Formula & Symmetry & System & Theory & Remark & Result \\
\hline
CoNiO2 & P4/mmm, no. 123 & - & r2SCAN meta-GGA & - & max. atomic moment 2.50 Bohr magnetons; μ_0M 0.00 T; energy change from FM to the most stable non-FM ordering -211 meV per magnetic atom \\
FeNbF6 & P-1 & - & DFT (HSE06) & - & E_g (HSE06 starting point for G₀W₀) 2.17 eV \\
UO2(OH)2·H2O & Ama2, no. 40 & - & r²SCAN+rVV10 & - & theoretical smallest valence-to-conduction band separation at the same k-point 2.93 eV \\
B3Co2W & P21/m, no. 11 & - & r2SCAN meta-GGA & the magnetic order is undecided & net spin moment 0.0 μB per atom \\
As2BaIn2 & P63/mmc, no. 194 & - & DFT (PBE) & - & density 5.51 g/cm3; energy relative to competing phases -19 meV/atom; atomisation energy per atom 3.12 eV atom⁻¹; density of states at the Fermi level 0.004 per eV per atom \\
IrNb3Ni4Pt2 & C2/m, no. 12 & - & r2SCAN meta-GGA & - & density 13.04 g/cm3; energy relative to competing phases 36 meV/atom; atomisation energy per atom 6.09 eV atom⁻¹; density of states at the Fermi level 0.57 per eV per atom \\
Cd2F8Hf & I-42m, no. 121 & - & r²SCAN+rVV10 & - & atomic volume 13 Å^3/atom \\
BaO3Re & Pm-3m, no. 221 & - & r²SCAN linear response & - & spin-wave bandwidth (linear response) 348 meV; Curie-Weiss temperature from linear response -1110 K; magnon velocity from linear response 122.0 km s⁻¹ \\
γ-CuTi & - & - & r2SCAN meta-GGA & - & net spin moment 0.0 μB per atom \\
Ca2Ni5O12 & P-1, no. 2 & - & r²SCAN+U & - & theoretical smallest valence-to-conduction band separation at the same k-point 1.20 eV \\
ZnSO4 & I-4 & gap: HSE06, wavelength: 589, thickness: 500 & r2SCAN meta-GGA & - & theoretical Kane energy E_P of the lowest direct interband transition 0.24 eV \\
CuErGe & P63mc, no. 186 & - & DFT (PBE) & - & enthalpy of formation -0.7 eV atom⁻¹ \\
BaAg2SiSe4 & I-42m & - & HSE06 hybrid DFT & - & net spin moment 0.0 μB per atom \\
GaO8S2Tl & P321, no. 150 & - & r2SCAN meta-GGA & - & theoretical band-gap energy 5.3 eV \\
LaMn4Sn2 & P4/nmm, no. 129 & - & r2SCAN meta-GGA & - & net spin moment 0.6 μB per atom \\
MnS3 & Pnnm, no. 58 & - & DFT (PBE) & - & net spin moment 0.0 μB per atom \\